First-principles data

r²SCAN predicts that Cu8Pt3IrTe7I8 (Cm) has a density of 6.88 g/cm³, an energy above competing phases of 87 meV/atom, a cohesive energy of 3.23 eV/atom and a states at Fermi level of 0.12 per eV per atom.

r²SCAN gives Li2PdAl (P42/mmc) a density of 4.36 g/cm³, an energy above competing phases of 2 meV/atom, a cohesive energy of 3.24 eV/atom and a states at Fermi level of 0.28 per eV per atom.

r2SCAN+rVV10 predicts that NaW₃Si₆ (P4/mmm) has a density of 8.14 g/cm³, an energy above competing phases of 68 meV/atom, a cohesive energy of 5.76 eV/atom and a states at Fermi level of 0.32 per eV per atom.

r2SCAN+rVV10 gives NaTaTe₂ (P6₃/mmc) a density of 7.68 g/cm³, an energy above competing phases of 46 meV/atom and a cohesive energy of 4.25 eV/atom.

r²SCAN gives D019 YAl3 (P63/mmc) a density of 3.59 g/cm³, an energy above competing phases of -27 meV/atom, a cohesive energy of 4.19 eV/atom and a states at Fermi level of 0.34 per eV per atom. Experiment gives YAl3 (hexagonal, high-temperature) a density of 3.6 g/cm³.

r²SCAN predicts that HP1-silicon(IV) sulfide (P2₁/c) has a density of 2.09 g/cm³, an energy above competing phases of 5 meV/atom and a cohesive energy of 4.28 eV/atom. In the lab, SiS2 (Ibam) shows a density of 2020 kg/m³, or 2.02 g/cm³ (298 K) and a cohesive energy of 4.21 eV per atom (heats of formation).

r2SCAN+rVV10 gives BiMnO₅ (C2/c) a density of 5.73 g/cm³, an energy above competing phases of 178 meV/atom and a cohesive energy of 4.16 eV/atom.

r2SCAN+rVV10 gives Mg4RuBr4Cl6 (C2/m) a density of 3.49 g/cm³, an energy above competing phases of 30 meV/atom and a cohesive energy of 3.56 eV/atom.

r²SCAN predicts that CsLa₂Te₂F₃ (R3̄m) has a density of 5.72 g/cm³, an energy above competing phases of 105 meV/atom and a cohesive energy of 5.00 eV/atom.

r²SCAN predicts that NaY₄Th₃As₆Te₂ (R3̄m) has a density of 6.80 g/cm³, an energy above competing phases of 18 meV/atom, a cohesive energy of 5.24 eV/atom and a states at Fermi level of 0.32 per eV per atom.

r²SCAN predicts that K₃AgMg₄(PO₄)₄·4H₂O (P1) has a density of 2.97 g/cm³, an energy above competing phases of 4 meV/atom and a cohesive energy of 4.67 eV/atom.

r²SCAN gives Ti₄Co₇Ge₄ (Fd3̄m) a density of 7.81 g/cm³, an energy above competing phases of 35 meV/atom, a cohesive energy of 4.97 eV/atom and a states at Fermi level of 0.23 per eV per atom.